Simulation summary

When a tetragonal ordered Sc0.5In0.5N(001) slab (I41/amd) (4.5 Å film) is calculated with PET-MAD-S 1.6 (machine-learned potential), the specific surface energy is 1.1 J m-2.
When the (001) surface of InTe (Fm-3m) (12.6 Å film) is calculated with GGA-PBE, the specific surface energy is 0.2 J m-2.
We ran BLYP on a trigonal ordered InP0.5As0.5(11-20) slab (P3m1) (6.3 Å film) (remark: doubtful: it includes the strain energy of another functional's geometry) and found that its specific surface energy is 0.3 J m-2.
When a rhombohedral LuScSbBi(11-20) slab (R3m) (8.6 Å film) is calculated with WC, the specific surface energy is 1.1 J m-2.
When a rhombohedral ordered AlP0.5As0.5(11-20) slab (R3m) (17.8 Å film) is calculated with MACE-MPA-0 (machine-learned potential), the specific surface energy is 0.7 J m-2.
When a hexagonal SrLa(11-20) slab (P-6m2) (11.6 Å film) is calculated with GGA-PBEsol, the specific surface energy is 0.6 J m-2.
When a tetragonal NiAgIn4(100) slab (I422) (6.8 Å film) is calculated with GGA-PBE, the specific surface energy is 0.5 J m-2.
When an orthorhombic CsHClF(010) slab (Ima2) (3.4 Å film) is calculated with LDA (remark: doubtful: it includes the strain energy of another functional's geometry), the specific surface energy is 0.2 J m-2.
We ran r²SCAN on an α-Sr2VO4(001) slab (18.8 Å film) and found that its specific surface energy is 0.7 J m-2.
We ran LDA on a β1-Cu3Al(110) slab (6.2 Å film) (remark: doubtful: it includes the strain energy of another functional's geometry) and found that its specific surface energy is 2.0 J m-2.
When the (001) surface of rock-salt PbSe (Fm-3m) (18.3 Å film) is calculated with SevenNet-0 (machine-learned potential), the specific surface energy is 0.1 J m-2.
When a L12 MnPt3(111) slab (8.9 Å film) is calculated with r²SCAN (remark: doubtful: it includes the strain energy of another functional's geometry), the specific surface energy is 1.7 J m-2.
When the (100) surface of InAlP2 (Pmn21) (8.0 Å film) is calculated with GGA-PBEsol, the specific surface energy is 0.7 J m-2.
When the (001) surface plane of tetragonal ZrGeO4 (zirconium germanate) (I41/a) (5.3 Å film) is calculated with PBE+rVV10L (remark: doubtful: it includes the strain energy of another functional's geometry), the specific surface energy is 1.0 J m-2.
We ran GGA-PBEsol on an orthorhombic ordered Hf0.5Ti0.5Si2(110) slab (F222) (4.2 Å film) and found that its specific surface energy is 2.1 J m-2.
When an orthorhombic perovskite scandium aluminate(001) slab (9.9 Å film) is calculated with MACE-MPA-0 (machine-learned potential), the specific surface energy is 1.6 J m-2.
When the (001) surface of Al4GeO8 (C2/m) (15.2 Å film) is calculated with GGA-PBE, the specific surface energy is 1.4 J m-2.
When a tetragonal Cu2CdTiS4(100) slab (I-42m) (10.9 Å film) is calculated with r²SCAN (remark: doubtful: it includes the strain energy of another functional's geometry), the specific surface energy is 0.8 J m-2.
We ran GGA-PBEsol on the (100) surface of HfTiSi2 (Pmn21) (5.5 Å film) and found that its specific surface energy is 2.1 J m-2.
When a zinc-blende cadmium selenide(110) slab (4.4 Å film) is calculated with MACE-MPA-0+D3(BJ) (machine-learned potential), the specific surface energy is 0.4 J m-2.
When an orthorhombic TiGeSi(110) slab (F222) (4.3 Å film) is calculated with PET-OMat-S (machine-learned potential), the specific surface energy is 1.7 J m-2.
We ran r²SCAN on the (11-20) surface plane of rhombohedral CdSnAs2 (cadmium tin arsenide) (R-3m) (6.0 Å film) and found that its specific surface energy is 0.7 J m-2.
When a tetragonal In2GaSb3(100) slab (I-4m2) (9.2 Å film) is calculated with PET-OMat-S (machine-learned potential), the specific surface energy is 0.4 J m-2.
We ran r²SCAN on the (001) surface of Ga2Al2GeO8 (C2/m) (22.9 Å film) and found that its specific surface energy is 1.6 J m-2.
Measurements on the (110) surface of InP (F-43m) find a surface energy of 0.86 J/m² (single crystal, (110) face, indentation bend fracture). We ran GGA-PBEsol on the (110) surface of zinc-blende InP (F-43m) (4.2 Å film) and found that its specific surface energy is 0.6 J m-2.
When the (100) surface of SrCaTi2O6 (I-42m) (10.8 Å film) is calculated with GGA-PBEsol, the specific surface energy is 1.0 J m-2.
We ran PW91 on a delafossite PdCoO2(10-10) slab (R-3m) (5.0 Å film) (remark: doubtful: it includes the strain energy of another functional's geometry) and found that its specific surface energy is 1.6 J m-2.
When the (11-20) surface plane of rhombohedral LiGaS2 (lithium thiogallate) (R3m) (7.2 Å film) is calculated with GGA-PBE, the specific surface energy is 0.0 J m-2.
We ran GGA-PBE on a tetragonal Al2GaAs3(100) slab (I-4m2) (10.0 Å film) and found that its specific surface energy is 0.7 J m-2.
When a monoclinic CaSc2ZrO6(010) slab (P21/c) (7.7 Å film) is calculated with rigid-ion Morse (force field), the specific surface energy is 1.3 J m-2.
When a trigonal ordered Mg0.5Zn0.5O(11-20) slab (P3m1) (6.6 Å film) is calculated with PET-MAD-S 1.6 (machine-learned potential), the specific surface energy is 1.3 J m-2.
We ran WC on the (11-20) surface of AgBiAsI (P3m1) (8.5 Å film) (remark: doubtful: it includes the strain energy of another functional's geometry) and found that its specific surface energy is 0.4 J m-2.